We ran r²SCAN+rVV10 on FeIMnSe2 in I4_1/amd and found that its net magnetic moment μ is 0.9 Bohr magnetons per atom.
When Cs2K2Tc2O3(PO4)2 in R-3m is calculated with HSE06, the net magnetic moment μ is 0.0 Bohr magnetons per atom.
When Sc2Ag3Sb3 in R-3m is calculated with r²SCAN+rVV10, the net magnetic moment μ is 0.0 Bohr magnetons per atom.
We ran optB86b-vdW on Ge2S5Sb2 in P-3m1 and found that its net magnetic moment μ is 0.0 Bohr magnetons per atom.
We ran r2SCAN on AlMn3 in P6_3/mmc and found that its net magnetic moment μ is 1.0 Bohr magnetons per atom.
When Al2MoTe4 in C2/m is calculated with r²SCAN+rVV10, the net magnetic moment μ is 0.0 Bohr magnetons per atom.
We ran rev-vdW-DF2 on La3CuSiS7 in P63 and found that its net magnetic moment μ is 0.0 Bohr magnetons per atom.
When LaMn2 in P4/nmm is calculated with r²SCAN+rVV10, the net magnetic moment μ is 0.2 Bohr magnetons per atom.
When CSr6 in C2/m is calculated with r2SCAN (remark: the magnetic order is undecided), the net magnetic moment μ is 0.1 Bohr magnetons per atom.
We ran r²SCAN+rVV10 on LaO5TiY in Pnma and found that its net magnetic moment μ is 0.0 Bohr magnetons per atom.
When SbTe4Ti in P3 is calculated with r²SCAN+rVV10, the net magnetic moment μ is 0.0 Bohr magnetons per atom.
We ran r2SCAN on Co6Ge2Mn3P in P-3m1 and found that its net magnetic moment μ is 1.3 Bohr magnetons per atom.